First-principles data

CaNiFeO(PO$_4$)$_2$ [Pnma] was studied in r²SCAN+U shifted to the HSE06 gap, where its a-axis refractive index at 589 nm equals 1.86, its index of refraction along b at a wavelength of 589 nm equals 2.12 and its refractive index n$_c$ at 589 nm equals 1.73.
Within r²SCAN, Hf2Cd [I4/mmm] is found to have a formation energy per atom of -0.09 eV per atom.
K$_2$Sb$_2$Se$_3$S [P1] was studied in r²SCAN+rVV10, where its elastic stiffness C24 equals -0.9 GPa, its elastic stiffness C25 equals -0.6 GPa, its elastic stiffness C26 equals 1.8 GPa, its elastic stiffness C34 equals -4.4 GPa, its elastic stiffness C35 equals -2.6 GPa and its elastic stiffness C36 equals 3.8 GPa.
In$_2$Sn$_2$Bi [P$\bar{3}$m1] was studied in r²SCAN+rVV10, where its R(450 nm) equals 86 %, its R(550 nm) equals 85 %, its R(633 nm) equals 85 % and its R(650 nm) equals 85 %.
Within r²SCAN, Y$_3$Mg$_3$PtGa$_2$ [P$\bar{6}$2m] is found to have a mean Bader effective charge Q$_B$ of Y of 1.56 e, a mean Bader effective charge Q$_B$ of Mg of 1.41 e, a mean Bader effective charge Q$_B$ of Pt of -3.69 e and a mean Bader effective charge Q$_B$ of Ga of -2.60 e.
Ag$_6$In$_3$Ga$_2$ [P$\bar{1}$] was studied in r²SCAN, where its V$_{zz}$ at the Ga nucleus equals -7.27 ×10²¹ V/m², its Ga quadrupolar asymmetry parameter η$_Q$ equals 0.85, its Ga NQCC (absolute value) equals 30.0 MHz and its frequency of the uppermost Ga NQR line equals 16.8 MHz.
Within r²SCAN+rVV10, SrGdAgTe$_3$ [Cmcm] is found to have a largest spin magnetic moment in an atom-centered sphere of 7.03 μB and an energy difference E$_{non}$-AM − E$_{AM}$ between the most stable non-altermagnetic and altermagnetic orders of -0.5 meV per magnetic atom.
Within r²SCAN+rVV10, C$_{10}$H$_{16}$Br$_2$N$_2$Ni [P$\bar{1}$] is found to have a m$_h$* (∥ c) of 3.7 m_0 and a hole effective mass along the a axis of 8.5 m_0.
Nb$_{10}$Ge$_7$ [P$\bar{3}$1m] was studied in r²SCAN, where its interband contribution to ε$_2$ at 3 eV equals 16 and its interband contribution to ε$_2$ at 5 eV equals 13.
Within r²SCAN, RaMoN$_3$ [C2/m] is found to have an occupation n_4d per Mo atom of 4.0, an occupied Mo 4d band center relative to the valence band maximum of -4.31 eV, an occupation n_2p per N atom of 4.0 and an occupied N 2p band center relative to the valence band maximum of -3.62 eV.
Within r²SCAN, K$_3$SrCm$_2$O$_6$ [C2/m] is found to have a formation energy with SOC of -2.592 eV per atom and a density of states at the Fermi level with spin-orbit coupling of 0.44 per eV per atom.
Pd8Ga2Se [C2/m] was studied in r²SCAN, where its 400–700 nm absorption cross section per volume of a sphere in water in the small-particle limit equals 17 μm²/μm³ and its 700–1350 nm absorption cross section per volume of a sphere in water in the small-particle limit equals 6.0 μm²/μm³.